DFT results

diamond cubic Si (space group Fd-3m), Zn on Si's site next to interstitial Cu, net spin 2 μB at charge +1 and 1 μB at charge 0; DD-r²SCAN (remark: the spin is unsure; from an extrapolated curve; such values missed their lab check); Franck–Condon shift dFC in charge state +1, from the geometry of charge state 0 0.08 eV; S (q = +1, from the q = 0 geometry) 4.0
H interstitial close to the Ge(001)/HfO₂ interface, 1.2 Å into the Ge from interface 2, the lower (001) face of Ge against HfO2, bonded to 1 O at charge +1, bonded to 1 O at charge -1, Fermi level at the VBM of Ge, against H2 molecules; HISS (remark: one site in one model; includes a wider rearrangement of the stack; the H stays a proton, with its electrons on the stack's own atoms; its depth differs with its charge; not checked against measurements); ΔHf (q = -1) 1.38 eV
water attack on cluster-modeled AlN (AlF₂(H₂O)-NHAl(OH)₂(H₂O)) with Al-N bond rupture in aqueous solution, 3 extra explicit H2O, pure water, hydrolysis reaction; ωB97M-V/SMD//B3LYP-D4 (remark: this method missed its lab check; the metal has fewer neighbors than in many solids, so may react far more easily than its film; the metal may hold too few waters; ωB97M-V's barriers on metals are below measured ones; forms with a further bridge, which can be much lower, were left out); activation free energy at 25 °C (largest rise from the reactants or any earlier minimum) 62.0 kJ mol⁻¹; per-bond log10 TST rate (rate in s⁻¹) in water alone at T = 25 °C 1.9
polar orthorhombic (Pca21) HfO2 with Lu on 6.25% of the cation sites and compensating vacancies on 1.56% of the O sites, (001) film at 0% biaxial strain, one quasi-random Hf30Lu2O63 cell, uniform polarization reversal with oxygen crossing the cation planes, through Pbcm; r2SCAN (remark: not checked against measurements); activation barrier for ferroelectric switching 182.6 meV per formula unit; end-point energy difference of the switching path (final minus initial) at fixed dopant arrangement 2.6 meV per formula unit; Ps = ΔP/2 along the c axis 68.4 μC/cm2
NH₂/NH-terminated amorphous Si₃N₄ after structural rearrangement, one impact of a neutral 25 eV O atom, 0° off-normal, 0 K slab, initial line of flight 1.12 Å from N (z = 4.2 Å) and 0.41 Å from Si (z = 5.2 Å), depth z positive into the slab from the outermost host atom; r²SCAN molecular dynamics (remark: one trajectory, not a mean; a learned potential made the glass); depth of the incident particle at 0.5 fs -0.89 Å; depth of the incident particle at 4.1 fs -0.26 Å; depth of the incident particle at 7.8 fs 0.37 Å; depth of the incident particle at 11.4 fs 1.00 Å; depth of the incident particle at 15 fs 1.63 Å; depth of the incident particle at 18.6 fs 2.26 Å
surface step HCOOH* → HCO* + OH* on Ir (111) precovered by 1.9 (Cp) per nm², 1.61 nm² surface supercell; rev-vdW-DF2 (remark: this method missed its lab check on clean surfaces' barriers; the layer has a lower arrangement that the search missed); forward activation barrier from the adsorbed reactant 0.29 eV; reverse reaction barrier with respect to separately adsorbed products 0.31 eV
adsorbate-free Ru(0001), O atom (bonded to C and Si, and to Ru of the surface; one of 2 alike) of intact adsorbed Si(nPr)(OMe)3, adsorption density 0.63 nm⁻²; r²SCAN+rVV10; O-C bond distance 1.45 Å; O-Si bond distance 1.66 Å; r(O_ads–Ru_surf) 2.26 Å; vertical offset Δz from the highest non-H atom of the pre-adsorption surface 2.3 Å
amorphous SiO₂ surface with a free OH density of 1.4 nm⁻², one impact of a neutral 35 eV Ar atom, impacting along the normal, with in-plane distances of 0.34 Å from O (0.6 Å below the surface top) and 1.46 Å from Si (1.2 Å below the surface top), at 0 K; RPBE on r²SCAN geometries (remark: not checked against measurements; one trajectory, not a mean; a learned potential made the glass); residual energy change of the relaxed slab with the Ar and everything it emitted, at rest, versus the pristine slab and the isolated projectile 3.12 eV